Relaxed structures from a DFT study of Br on O's site in HfZrO4 (P-1)

They can include metastable forms and reference structures, such as a clean host or a free molecule. Learned potentials proposed many of the starting structures, and made any amorphous part.

A periodic cell (BrHf12O47Zr12, charge +3), relaxed in r2SCAN with forces of up to 0.42 eV/Å left:
72
Lattice="-6.0065 5.1987 -5.2178 -6.0416 -5.2094 -5.2139 -3.3502 0.0228 10.493" pbc="T T T"
O -8.482 -0.753 -7.091
Zr -10.296 0.147 -6.591
Hf -7.414 -2.4 -6.294
Hf -7.414 2.81 -6.285
O -9.116 1.733 -6.067
O -10.913 -1.273 -5.259
O -6.326 -3.89 -5.136
O -11.409 1.271 -5.055
O -6.274 1.28 -5.082
O -8.132 -1.71 -4.428
O -8.131 3.456 -4.393
Hf -9.838 -2.809 -4.088
Hf -4.868 -2.586 -4.144
Hf -9.855 2.413 -4.103
Hf -4.773 2.355 -4.077
Zr -7.002 -0.162 -3.667
Zr -12.043 -0.223 -3.616
O -8.709 0.891 -3.394
O -5.393 -1.272 -2.684
O -5.275 3.89 -2.703
O -10.462 -1.348 -2.649
O -5.602 -3.821 -2.532
O -5.856 1.392 -2.472
O -10.988 1.366 -2.394
O -12.862 -1.01 -1.829
O -7.668 -0.881 -1.758
O -2.511 -0.819 -1.754
O -7.595 4.355 -1.799
Zr -14.653 0.142 -1.559
Zr -9.353 0.242 -1.459
Zr -4.255 0.242 -1.474
Hf -6.463 2.833 -1.057
Hf -6.457 -2.369 -1.044
O -8.144 -3.49 -0.761
O -8.153 1.768 -0.773
O -3.097 1.818 -0.826
O -4.903 -1.27 -0.083
O -10.006 -1.285 -0.026
O -10.387 1.305 0.21
O -5.369 1.291 0.161
Br -12.954 0.2 0.531
O -7.206 -1.731 0.84
O -7.202 3.522 0.798
O -12.367 -1.675 0.998
Hf -8.89 -2.867 1.108
Hf -8.86 2.447 1.128
Zr -0.919 -0.22 1.506
Zr -6.026 -0.21 1.555
Zr -10.711 -0.226 1.686
O -2.601 0.913 1.814
O -7.766 -4.316 1.899
O -7.767 0.877 1.876
O -4.435 -1.342 2.54
O -9.608 3.863 2.533
O -9.42 -1.425 2.625
O -10.142 -3.844 2.744
O -10.014 1.367 2.823
O -4.922 1.368 2.764
O -6.702 -0.86 3.551
Zr -3.325 0.233 3.732
Zr -8.375 0.29 3.842
Hf -5.499 -2.347 4.201
Hf -5.518 2.801 4.153
O -7.331 -3.396 4.532
O -7.235 1.772 4.555
O -9.167 -1.215 5.197
O -4.019 -1.244 5.162
O -9.202 3.898 5.158
O -4.471 1.304 5.364
O -6.328 -1.858 6.203
Zr -5.197 -0.19 6.78
O -6.919 0.88 7.06

A periodic cell (BrHf12O47Zr12, charge +2, atomic moments summing to 0.9 μB), relaxed in r2SCAN with forces of up to 0.20 eV/Å left:
72
Lattice="-6.0065 5.1987 -5.2178 -6.0416 -5.2094 -5.2139 -3.3502 0.0228 10.493" pbc="T T T"
O -8.484 -0.783 -7.068
Zr -10.294 0.159 -6.616
Hf -7.422 -2.409 -6.316
Hf -7.377 2.806 -6.292
O -9.104 1.733 -6.076
O -10.912 -1.273 -5.268
O -6.357 -3.875 -5.12
O -11.401 1.257 -5.059
O -6.252 1.306 -5.09
O -8.125 -1.723 -4.413
O -8.123 3.46 -4.401
Hf -4.89 -2.556 -4.187
Hf -9.835 -2.814 -4.091
Hf -9.856 2.418 -4.12
Zr -6.993 -0.143 -3.681
Zr -12.038 -0.229 -3.618
O -8.705 0.895 -3.409
O -10.452 -1.354 -2.657
O -5.397 -1.272 -2.704
O -5.29 3.854 -2.684
O -5.69 -3.798 -2.496
O -5.836 1.387 -2.479
O -10.987 1.372 -2.433
O -7.652 -0.854 -1.753
O -2.51 -0.847 -1.771
O -7.594 4.351 -1.773
O -12.76 -0.864 -1.686
Zr -14.565 0.187 -1.482
Zr -9.364 0.242 -1.476
Zr -4.253 0.224 -1.495
Hf -6.476 -2.376 -1.055
Hf -6.458 2.814 -1.05
O -8.16 -3.486 -0.779
O -8.174 1.778 -0.787
O -3.104 1.803 -0.84
O -4.904 -1.275 -0.1
O -9.931 -1.306 -0.049
O -5.369 1.282 0.149
O -10.439 1.259 0.167
O -7.177 -1.784 0.875
Br -13.101 0.355 0.93
O -7.171 3.447 0.867
O -12.167 -1.921 1.007
Hf -8.883 -2.896 1.12
Hf -8.896 2.427 1.118
Zr -6.03 -0.207 1.548
Zr -0.918 -0.22 1.519
Zr -10.756 -0.299 1.613
O -7.795 -4.409 1.839
O -7.8 0.834 1.823
O -2.618 0.887 1.806
O -4.441 -1.348 2.529
O -9.427 -1.441 2.614
O -9.57 3.843 2.557
O -10.124 -3.868 2.755
O -10.048 1.343 2.785
O -4.925 1.369 2.757
O -6.676 -0.78 3.549
Zr -3.344 0.216 3.73
Zr -8.406 0.295 3.801
Hf -5.56 -2.364 4.174
Hf -5.516 2.808 4.188
O -7.45 -3.23 4.3
O -7.279 1.824 4.47
O -4.023 -1.279 5.165
O -9.201 -1.179 5.172
O -9.179 3.925 5.168
O -4.45 1.26 5.356
O -6.342 -1.853 6.154
Hf -8.034 2.39 6.396
Zr -5.159 -0.216 6.788
O -6.93 0.808 7.019

A periodic cell (BrHf12O47Zr12, charge +3), relaxed in r2SCAN with forces of up to 0.23 eV/Å left:
72
Lattice="-6.0065 5.1987 -5.2178 -6.0416 -5.2094 -5.2139 -3.3502 0.0228 10.493" pbc="T T T"
O -8.608 -0.834 -7.173
Zr -10.406 0.018 -6.63
Hf -7.493 -2.386 -6.394
O -8.976 1.558 -6.125
O -10.969 -1.344 -5.278
O -6.436 -3.935 -5.192
O -11.364 1.234 -5.12
O -6.198 1.308 -5.092
O -8.135 -1.738 -4.467
O -8.094 3.381 -4.441
Hf -5.087 -2.711 -4.305
Hf -9.836 -2.852 -4.105
Hf -9.861 2.396 -4.124
Zr -12.07 -0.254 -3.654
Zr -6.984 -0.156 -3.719
O -8.701 0.874 -3.45
O -5.422 -1.334 -2.777
O -10.474 -1.38 -2.706
O -5.291 3.835 -2.709
O -5.737 -3.925 -2.596
O -10.978 1.332 -2.469
O -5.821 1.348 -2.503
O -12.789 -0.915 -1.778
O -7.675 -0.899 -1.82
O -7.619 4.279 -1.811
O -2.391 -0.728 -1.689
Zr -14.493 0.218 -1.47
Zr -9.373 0.194 -1.515
Zr -4.227 0.199 -1.518
Hf -6.479 -2.391 -1.115
Hf -6.494 2.738 -1.072
O -3.148 1.821 -0.865
O -8.135 -3.533 -0.796
O -8.199 1.71 -0.782
O -4.857 -1.341 -0.161
O -9.976 -1.306 -0.104
O -5.364 1.232 0.128
O -10.501 1.255 0.172
O -7.181 -1.744 0.763
O -12.338 -1.639 0.826
O -7.233 3.474 0.805
Hf -8.875 -2.835 1.079
Hf -8.884 2.373 1.131
Zr -10.966 -0.306 1.513
Zr -0.946 -0.271 1.51
Zr -5.999 -0.243 1.521
O -2.627 0.847 1.787
O -7.682 0.867 1.826
O -7.726 -4.28 1.896
Br -12.326 2.185 2.378
O -9.549 -1.379 2.498
O -4.423 -1.395 2.505
O -9.536 3.844 2.545
O -10.068 -3.829 2.727
O -9.894 1.321 2.807
O -4.914 1.321 2.759
O -6.754 -0.982 3.457
Zr -8.384 0.25 3.749
Zr -3.346 0.189 3.73
Hf -5.563 -2.449 4.145
Hf -5.537 2.814 4.147
Hf -10.545 2.863 4.233
O -7.223 1.735 4.49
O -7.29 -3.593 4.679
O -9.241 -1.232 5.074
O -4.081 -1.3 5.155
O -9.074 3.96 5.192
O -4.427 1.29 5.36
O -6.425 -1.76 6.057
Hf -7.98 2.4 6.375
Zr -5.064 -0.117 6.814
O -6.841 0.863 7.043

A periodic cell (BrHf12O47Zr12, atomic moments summing to 0.7 μB), relaxed in r2SCAN with forces of up to 0.19 eV/Å left:
72
Lattice="-6.0065 5.1987 -5.2178 -6.0416 -5.2094 -5.2139 -3.3502 0.0228 10.493" pbc="T T T"
O -8.568 -0.921 -7.096
Zr -10.289 0.164 -6.627
Hf -7.448 -2.416 -6.36
Hf -7.34 2.788 -6.24
O -8.937 1.545 -5.741
O -10.939 -1.308 -5.271
O -6.371 -3.907 -5.15
O -11.415 1.278 -5.08
O -6.197 1.309 -5.042
O -8.151 -1.708 -4.412
O -8.109 3.494 -4.394
Hf -9.834 -2.831 -4.083
Hf -9.828 2.374 -4.082
Zr -6.999 -0.145 -3.692
Zr -12.048 -0.231 -3.648
O -8.642 0.948 -3.263
O -5.41 -1.288 -2.772
O -10.468 -1.35 -2.679
O -5.301 3.852 -2.694
O -5.806 -3.84 -2.535
O -5.833 1.371 -2.461
O -10.986 1.358 -2.444
O -12.795 -0.904 -1.759
O -7.665 -0.888 -1.775
O -2.529 -0.886 -1.775
O -7.618 4.311 -1.771
Zr -14.528 0.21 -1.471
Zr -4.249 0.227 -1.504
Zr -9.371 0.229 -1.44
Hf -6.477 -2.394 -1.101
Hf -6.461 2.803 -1.047
O -8.164 -3.514 -0.781
O -3.075 1.736 -0.759
O -8.15 1.73 -0.732
O -9.987 -1.349 -0.094
O -4.882 -1.317 -0.13
O -5.359 1.269 0.137
O -10.445 1.23 0.163
O -12.359 -1.673 0.807
O -7.22 -1.746 0.768
O -7.212 3.481 0.848
Hf -8.906 -2.865 1.102
Hf -8.895 2.378 1.157
Zr -6.013 -0.25 1.494
Zr -0.881 -0.215 1.542
Zr -10.983 -0.362 1.553
O -7.68 0.889 1.826
O -2.603 0.896 1.84
O -7.756 -4.325 1.868
Br -12.331 1.752 2.155
O -9.502 -1.42 2.538
O -4.423 -1.342 2.534
O -9.578 3.849 2.55
O -10.1 -3.863 2.754
O -4.921 1.348 2.758
O -9.863 1.32 2.854
O -6.783 -0.982 3.296
Zr -3.348 0.201 3.736
Zr -8.379 0.238 3.768
Hf -5.608 -2.353 4.164
Hf -5.547 2.818 4.161
O -7.323 -3.48 4.527
O -7.213 1.708 4.512
O -9.286 -1.202 5.081
O -4.052 -1.326 5.165
O -9.119 3.956 5.177
O -4.451 1.255 5.364
O -6.592 -1.341 5.796
Hf -8.311 -2.599 6.181
Hf -8.01 2.424 6.392
Zr -5.174 -0.216 6.779
O -6.819 0.999 7.161

A periodic cell (BrHf24O95Zr24, charge +3), relaxed in r2SCAN with forces of up to 0.16 eV/Å left:
144
Lattice="4.2063 -10.4216 -5.2528 -4.2767 -10.3946 5.2606 -6.9153 -0.0147 -10.4522" pbc="T T T"
Zr -3.632 -10.667 -14.211
O -2.251 -9.05 -13.038
O -4.286 -11.274 -12.266
O -4.332 -6.089 -12.254
Zr -0.948 -10.289 -11.889
Hf -3.183 -12.827 -11.543
Hf -3.148 -7.597 -11.55
O -4.892 -13.875 -11.273
O -4.83 -8.696 -11.267
O -6.768 -16.875 -10.561
O -6.712 -11.703 -10.557
O -1.596 -11.711 -10.565
O -6.762 -1.362 -10.602
O -6.69 -6.502 -10.547
O -2.06 -9.163 -10.361
O -3.886 -6.96 -9.667
O -3.91 -12.17 -9.647
O -3.915 -17.505 -9.538
Hf -5.809 -18.211 -9.4
Hf -5.634 -13.227 -9.367
Hf -5.605 -8.032 -9.366
Hf -0.499 -8.025 -9.4
Hf -5.685 -2.898 -9.343
Zr -2.739 -15.852 -8.916
Zr -7.943 -15.784 -8.918
Zr -7.844 -10.653 -8.929
Zr -2.726 -10.647 -8.92
Zr -7.845 -5.464 -8.909
Zr -2.702 -5.435 -8.946
O -4.489 -14.786 -8.682
O 0.647 -9.558 -8.717
O -4.434 -4.325 -8.652
O -4.452 -9.545 -8.648
O -1.138 -11.797 -7.966
O -1.116 -6.578 -7.984
O -6.195 -1.351 -7.962
O -6.345 -16.901 -7.941
O -6.263 -11.763 -7.932
O -6.234 -6.572 -7.927
O -1.643 -14.296 -7.738
O -6.781 -14.24 -7.723
O -6.765 -9.061 -7.665
O -1.624 -9.065 -7.743
O -6.754 -3.857 -7.713
O -8.655 -11.427 -7.116
O 1.677 -11.299 -7.071
O -3.452 -16.483 -7
O -3.429 -11.295 -7.011
O -3.414 -6.073 -7.023
O -8.554 -6.118 -6.949
Zr -0.051 -10.204 -6.766
Zr -5.183 -15.398 -6.74
Zr -5.13 -10.179 -6.737
Zr -5.135 -4.979 -6.734
Hf -2.292 -18.012 -6.302
Hf -7.391 -12.842 -6.339
Hf -2.247 -12.818 -6.321
Hf -7.302 -7.568 -6.289
Hf -2.223 -7.592 -6.333
O -4.021 -19.104 -6.113
O 1.141 -8.681 -6.061
O -3.972 -3.438 -6.051
O -3.983 -13.887 -6.049
O -9.122 -8.627 -5.959
O -3.939 -8.648 -6.043
O -9.107 -13.885 -5.943
O -0.691 -11.7 -5.351
O -5.85 -16.9 -5.341
O -0.71 -16.907 -5.336
O -5.816 -11.713 -5.305
O -5.82 -6.472 -5.305
O -0.658 -6.474 -5.347
O -1.191 -14.354 -5.119
O -6.318 -14.333 -5.111
O -6.176 -9.118 -5.062
O -1.16 -9.134 -5.117
O -6.279 -3.93 -5.097
O -1.161 -3.907 -5.137
Br -8.759 -10.252 -4.753
O -3.028 -1.724 -4.472
O -3.038 -17.389 -4.426
O -2.999 -12.175 -4.42
O 2.089 -12.157 -4.433
O -2.961 -6.934 -4.424
O 2.134 -6.946 -4.443
O -8.177 -12.11 -4.28
Hf -4.677 -13.302 -4.155
Hf 0.373 -13.24 -4.143
Hf -4.643 -7.98 -4.124
Hf 0.406 -8.02 -4.145
Hf -4.714 -2.844 -4.116
Zr -1.829 -15.86 -3.712
Zr -1.808 -10.642 -3.721
Zr -1.785 -5.413 -3.7
Zr -6.504 -10.652 -3.594
O -3.569 -14.791 -3.439
O 1.565 -14.75 -3.426
O -3.579 -9.574 -3.424
O 1.613 -9.512 -3.436
O -3.531 -4.332 -3.427
O -0.253 -16.981 -2.713
O -5.213 -11.848 -2.662
O -0.221 -11.769 -2.733
O -5.36 -6.582 -2.699
O -0.204 -6.551 -2.725
O -0.806 -19.467 -2.525
O -5.886 -14.263 -2.493
O -0.751 -14.266 -2.508
O -0.71 -9.049 -2.501
O -0.718 -3.838 -2.504
O -5.811 -9.077 -2.444
O -7.626 -11.184 -1.876
O -2.572 -16.49 -1.796
O -2.497 -11.265 -1.787
O -2.52 -6.086 -1.79
Zr -4.297 -15.391 -1.505
Zr 0.834 -15.368 -1.538
Zr 0.864 -10.188 -1.521
Zr -4.258 -5.003 -1.502
Zr 0.862 -4.976 -1.502
Zr -4.169 -10.171 -1.422
Hf -1.445 -18.013 -1.097
Hf -6.516 -12.81 -1.055
Hf -1.366 -12.799 -1.087
Hf -1.325 -7.579 -1.08
Hf -1.404 -2.412 -1.1
O -3.097 -13.875 -0.8
O -3.037 -8.654 -0.769
O -3.09 -3.479 -0.783
O -4.96 -11.668 -0.093
O -0.332 -19.525 0.085
O -0.293 -14.322 0.114
O -5.383 -9.113 0.139
O -0.244 -9.126 0.125
O -0.284 -3.96 0.123
O -2.158 -12.105 0.766
O -2.104 -6.937 0.827
Hf -3.859 -13.195 1.075
Hf -3.832 -7.992 1.115
Zr -6.122 -10.607 1.505
O -2.698 -14.679 1.843
O -2.66 -9.503 1.845
O -4.524 -11.744 2.487
Zr -3.521 -10.269 3.608

A periodic cell (BrHf24O95Zr24, charge +2, atomic moments summing to 0.8 μB), relaxed in r2SCAN:
144
Lattice="4.2063 -10.4216 -5.2528 -4.2767 -10.3946 5.2606 -6.9153 -0.0147 -10.4522" pbc="T T T"
Zr -3.618 -10.653 -14.191
O -2.357 -9.018 -12.989
O -4.279 -11.27 -12.253
O -4.333 -6.075 -12.238
Zr -0.951 -10.276 -11.905
Hf -3.165 -12.833 -11.547
Hf -3.156 -7.599 -11.548
O -4.894 -13.859 -11.276
O -4.851 -8.685 -11.266
O -6.801 -16.828 -10.578
O -1.578 -11.71 -10.567
O -6.729 -1.323 -10.578
O -6.71 -11.695 -10.545
O -6.692 -6.5 -10.544
O -2.048 -9.174 -10.352
O -3.951 -17.451 -9.601
O -3.893 -12.181 -9.638
O -3.872 -6.986 -9.644
Hf -5.84 -18.152 -9.416
Hf -5.631 -13.22 -9.351
Hf -5.605 -8.035 -9.361
Hf -0.489 -8.034 -9.399
Hf -5.56 -2.866 -9.352
Zr -2.735 -15.858 -8.921
Zr -7.951 -15.758 -8.909
Zr -2.713 -10.654 -8.921
Zr -7.841 -10.64 -8.908
Zr -2.684 -5.453 -8.942
Zr -7.823 -5.434 -8.918
O -4.476 -14.776 -8.678
O -4.446 -9.56 -8.659
O 0.662 -9.566 -8.715
O -4.455 -4.416 -8.674
O -1.122 -11.806 -7.963
O -1.104 -6.596 -7.975
O -6.348 -16.882 -7.94
O -6.256 -11.759 -7.925
O -6.24 -6.578 -7.925
O -6.193 -1.37 -7.94
O -1.635 -14.301 -7.736
O -6.775 -14.236 -7.712
O -6.752 -9.051 -7.692
O -1.616 -9.075 -7.734
O -6.721 -3.854 -7.713
O 1.695 -11.294 -7.057
O -3.452 -16.506 -7.017
O -8.573 -11.281 -6.967
O -3.408 -11.291 -7.004
O -8.53 -6.059 -6.96
O -3.398 -6.082 -7.004
Zr -0.04 -10.207 -6.762
Zr -5.179 -15.4 -6.74
Zr -5.131 -10.19 -6.748
Zr -5.133 -5 -6.733
Hf -2.282 -18.034 -6.321
Hf -7.389 -12.821 -6.278
Hf -2.239 -12.823 -6.317
Hf -7.328 -7.572 -6.311
Hf -2.227 -7.607 -6.319
O -9.224 -8.467 -6.171
O -4.021 -19.109 -6.119
O 1.133 -8.668 -6.063
O -3.965 -3.455 -6.053
O -9.125 -13.857 -6.005
O -3.955 -13.901 -6.043
O -3.953 -8.654 -6.043
O -5.841 -16.923 -5.341
O -0.708 -16.911 -5.343
O -5.724 -11.732 -5.321
O -0.681 -11.698 -5.346
O -5.825 -6.491 -5.305
O -0.666 -6.481 -5.339
O -6.271 -14.38 -5.115
O -1.173 -14.357 -5.118
O -6.222 -9.166 -5.092
O -1.157 -9.142 -5.109
O -6.273 -3.935 -5.094
O -1.154 -3.917 -5.125
O -3.03 -17.396 -4.436
O -2.973 -12.198 -4.399
O 2.102 -12.145 -4.425
O -2.973 -6.961 -4.402
O 2.136 -6.944 -4.429
O -2.999 -1.743 -4.45
O -7.964 -12.348 -4.291
Br -8.907 -10.002 -4.336
Hf -4.668 -13.314 -4.146
Hf 0.384 -13.227 -4.147
Hf -4.675 -8.017 -4.129
Hf 0.411 -8.02 -4.138
Hf -4.701 -2.845 -4.12
Zr -1.827 -15.864 -3.719
Zr -6.568 -10.749 -3.66
Zr -1.809 -10.643 -3.709
Zr -1.791 -5.424 -3.7
O -3.563 -14.801 -3.429
O 1.57 -14.739 -3.44
O -3.575 -9.585 -3.43
O 1.602 -9.526 -3.438
O -3.535 -4.347 -3.429
O -0.254 -16.969 -2.728
O -5.219 -11.864 -2.655
O -0.22 -11.766 -2.723
O -5.357 -6.6 -2.701
O -0.21 -6.555 -2.719
O -0.788 -19.459 -2.517
O -5.875 -14.284 -2.483
O -0.75 -14.254 -2.507
O -5.841 -9.112 -2.477
O -0.711 -9.048 -2.494
O -0.728 -3.834 -2.496
O -2.569 -16.486 -1.797
O -2.496 -11.254 -1.757
O -7.633 -11.224 -1.842
O -2.51 -6.076 -1.776
Zr -4.293 -15.392 -1.491
Zr 0.835 -15.347 -1.548
Zr 0.864 -10.192 -1.515
Zr -4.248 -4.998 -1.495
Zr 0.849 -4.977 -1.498
Zr -4.203 -10.179 -1.443
Hf -1.445 -18.011 -1.104
Hf -6.514 -12.814 -1.054
Hf -1.367 -12.796 -1.069
Hf -1.335 -7.588 -1.072
Hf -1.366 -2.394 -1.08
O -3.098 -13.864 -0.793
O -3.06 -8.645 -0.785
O -3.072 -3.467 -0.786
O -4.946 -11.676 -0.079
O -0.364 -19.486 0.096
O -0.29 -14.302 0.12
O -5.386 -9.12 0.132
O -0.256 -9.13 0.128
O -0.243 -3.935 0.129
O -2.128 -12.14 0.833
O -2.095 -6.94 0.843
Hf -3.867 -13.187 1.099
Hf -3.826 -7.998 1.116
Zr -6.09 -10.61 1.529
O -2.726 -14.703 1.833
O -2.679 -9.546 1.81
O -4.484 -11.734 2.523
Zr -3.454 -10.226 3.685

A periodic cell (BrHf12O47Zr12, charge +3), relaxed in HSE06 with forces of up to 0.35 eV/Å left:
72
Lattice="-6.0065 5.1987 -5.2178 -6.0416 -5.2094 -5.2139 -3.3502 0.0228 10.493" pbc="T T T"
O -8.499 -0.748 -7.111
Zr -10.298 0.146 -6.59
Hf -7.418 -2.399 -6.296
Hf -7.415 2.809 -6.287
O -9.121 1.72 -6.062
O -10.915 -1.264 -5.26
O -6.324 -3.897 -5.133
O -11.406 1.263 -5.05
O -6.27 1.273 -5.076
O -8.128 -1.696 -4.433
O -8.127 3.469 -4.398
Hf -9.834 -2.809 -4.085
Hf -4.864 -2.587 -4.146
Hf -9.853 2.414 -4.099
Hf -4.771 2.354 -4.074
Zr -7.002 -0.162 -3.661
Zr -12.045 -0.223 -3.609
O -8.693 0.895 -3.378
O -5.403 -1.264 -2.685
O -5.288 3.9 -2.703
O -10.474 -1.338 -2.647
O -5.586 -3.828 -2.53
O -5.844 1.38 -2.47
O -10.975 1.355 -2.391
O -12.877 -1.018 -1.844
O -7.684 -0.884 -1.772
O -2.525 -0.822 -1.767
O -7.61 4.351 -1.815
Zr -14.65 0.141 -1.562
Zr -9.351 0.242 -1.46
Zr -4.252 0.24 -1.478
Hf -6.464 2.834 -1.06
Hf -6.458 -2.368 -1.045
O -8.146 -3.504 -0.755
O -8.154 1.757 -0.766
O -3.102 1.807 -0.821
O -4.904 -1.261 -0.086
O -10.01 -1.278 -0.025
O -10.381 1.296 0.214
O -5.365 1.282 0.165
Br -12.95 0.181 0.505
O -7.202 -1.719 0.836
O -7.198 3.537 0.791
O -12.371 -1.65 0.99
Hf -8.887 -2.872 1.111
Hf -8.857 2.448 1.132
Zr -0.919 -0.217 1.508
Zr -6.027 -0.208 1.56
Zr -10.716 -0.222 1.684
O -2.585 0.916 1.828
O -7.751 -4.313 1.917
O -7.75 0.881 1.89
O -4.448 -1.332 2.538
O -9.617 3.874 2.535
O -9.433 -1.413 2.621
O -10.129 -3.855 2.746
O -10.004 1.354 2.823
O -4.91 1.359 2.767
O -6.717 -0.86 3.538
Zr -3.324 0.23 3.727
Zr -8.373 0.29 3.839
Hf -5.506 -2.347 4.199
Hf -5.52 2.799 4.152
O -7.329 -3.417 4.547
O -7.241 1.762 4.561
O -9.169 -1.207 5.194
O -4.023 -1.236 5.159
O -9.206 3.908 5.155
O -4.467 1.295 5.367
O -6.322 -1.845 6.198
Zr -5.198 -0.187 6.787
O -6.904 0.883 7.074

A periodic cell (BrHf12O47Zr12, charge +2, net moment 1 μB), relaxed in HSE06 with forces of up to 0.16 eV/Å left:
72
Lattice="-6.0065 5.1987 -5.2178 -6.0416 -5.2094 -5.2139 -3.3502 0.0228 10.493" pbc="T T T"
O -8.526 -0.789 -7.102
Zr -10.308 0.156 -6.612
Hf -7.43 -2.406 -6.313
Hf -7.382 2.79 -6.291
O -9.113 1.717 -6.066
O -10.919 -1.266 -5.267
O -6.357 -3.871 -5.12
O -6.246 1.301 -5.086
O -11.399 1.248 -5.048
O -8.126 -1.695 -4.423
O -8.12 3.473 -4.406
Hf -4.898 -2.526 -4.163
Hf -9.834 -2.812 -4.081
Hf -9.853 2.416 -4.116
Zr -6.993 -0.124 -3.675
Zr -12.047 -0.232 -3.603
O -8.688 0.904 -3.391
O -10.47 -1.343 -2.654
O -5.412 -1.248 -2.689
O -5.286 3.881 -2.696
O -5.674 -3.795 -2.489
O -5.815 1.389 -2.475
O -10.971 1.366 -2.426
O -7.667 -0.856 -1.768
O -2.521 -0.853 -1.779
O -7.6 4.346 -1.795
O -12.792 -0.88 -1.705
Zr -14.594 0.149 -1.498
Zr -9.363 0.234 -1.477
Zr -4.246 0.227 -1.492
Hf -6.457 2.816 -1.054
Hf -6.476 -2.369 -1.048
O -8.152 -3.498 -0.769
O -8.172 1.761 -0.779
O -3.109 1.796 -0.831
O -9.923 -1.303 -0.056
O -4.903 -1.264 -0.095
O -10.429 1.239 0.173
O -5.364 1.274 0.16
O -7.177 -1.766 0.87
Br -13.118 0.444 0.885
O -7.178 3.466 0.857
O -12.142 -1.931 0.974
Hf -8.886 -2.899 1.121
Hf -8.894 2.408 1.125
Zr -0.908 -0.219 1.516
Zr -10.8 -0.334 1.595
Zr -6.026 -0.206 1.558
O -7.769 0.843 1.845
O -2.59 0.9 1.822
O -7.781 -4.393 1.87
O -4.441 -1.335 2.536
O -9.454 -1.435 2.61
O -9.584 3.845 2.557
O -10.118 -3.885 2.757
O -10.046 1.315 2.782
O -4.904 1.352 2.763
O -6.709 -0.821 3.525
Zr -3.327 0.222 3.725
Zr -8.418 0.288 3.791
Hf -5.521 -2.348 4.171
Hf -5.525 2.803 4.203
O -7.435 -3.27 4.317
O -7.283 1.794 4.469
O -4.015 -1.279 5.16
O -9.207 -1.167 5.166
O -9.184 3.929 5.163
O -4.429 1.232 5.351
O -6.344 -1.815 6.129
Hf -7.994 2.404 6.395
Zr -5.167 -0.212 6.792
O -6.92 0.801 7.041

A periodic cell (BrHf12O47Zr12, charge +3), relaxed in DD-RSH-CAM with forces of up to 0.11 eV/Å left:
72
Lattice="-6.0065 5.1987 -5.2178 -6.0416 -5.2094 -5.2139 -3.3502 0.0228 10.493" pbc="T T T"
O -8.514 -0.76 -7.132
Zr -10.297 0.141 -6.581
Hf -7.418 -2.4 -6.294
Hf -7.417 2.808 -6.284
O -9.103 1.694 -6.035
O -10.927 -1.269 -5.265
O -6.318 -3.891 -5.127
O -6.259 1.273 -5.066
O -11.391 1.262 -5.041
O -8.145 -1.668 -4.458
O -8.143 3.491 -4.421
Hf -4.867 -2.581 -4.152
Hf -9.828 -2.809 -4.083
Hf -4.767 2.35 -4.068
Hf -9.85 2.414 -4.095
Zr -7.008 -0.162 -3.659
Zr -12.053 -0.225 -3.607
O -8.674 0.922 -3.347
O -10.489 -1.335 -2.652
O -5.42 -1.26 -2.693
O -5.306 3.9 -2.707
O -5.557 -3.826 -2.525
O -5.829 1.376 -2.46
O -10.962 1.352 -2.377
O -12.892 -1.043 -1.867
O -7.703 -0.905 -1.793
O -2.542 -0.849 -1.792
O -7.631 4.324 -1.842
Zr -14.65 0.135 -1.566
Zr -9.349 0.243 -1.454
Zr -4.247 0.239 -1.477
Hf -6.468 2.834 -1.062
Hf -6.462 -2.366 -1.046
O -3.083 1.783 -0.797
O -8.13 -3.527 -0.73
O -8.135 1.73 -0.738
O -4.915 -1.265 -0.094
O -10.029 -1.277 -0.024
O -10.368 1.299 0.227
O -5.349 1.281 0.174
Br -12.949 0.161 0.461
O -7.215 -1.697 0.815
O -7.216 3.566 0.764
O -12.394 -1.629 0.966
Hf -8.883 -2.87 1.114
Hf -8.85 2.448 1.135
Zr -0.924 -0.222 1.505
Zr -6.031 -0.206 1.557
Zr -10.722 -0.222 1.685
O -7.737 -4.293 1.945
O -7.725 0.91 1.917
O -2.562 0.94 1.853
O -4.461 -1.326 2.528
O -9.624 3.878 2.533
O -9.448 -1.411 2.615
O -10.117 -3.864 2.753
O -9.995 1.345 2.829
O -4.891 1.357 2.774
O -6.73 -0.868 3.513
Zr -3.315 0.23 3.728
Zr -8.37 0.289 3.837
Hf -5.524 2.792 4.148
Hf -5.513 -2.337 4.194
O -7.317 -3.425 4.569
O -7.23 1.74 4.582
O -9.177 -1.21 5.187
O -4.033 -1.236 5.151
O -9.218 3.91 5.153
O -4.454 1.298 5.372
O -6.337 -1.808 6.165
Zr -5.197 -0.183 6.789
O -6.886 0.905 7.101
